At the PBEsol level, Cu8Mg4Ge4Te15Cl [Cm] shows a total magnetic moment per atom of 0.0 μ_B/atom. At the r2SCAN+U level, YCr(BO3)2 [R-3] (remark: the magnetic order is undecided) shows a total magnetic moment per atom of 0.3 μ_B/atom. At the HSE06 level, K2SrNb5SbCl18 [P1] shows a total magnetic moment per atom of 0.0 μ_B/atom. At the r2SCAN+rVV10 level, K2Sn2Se3 [I213] shows a total magnetic moment per atom of 0.0 μ_B/atom.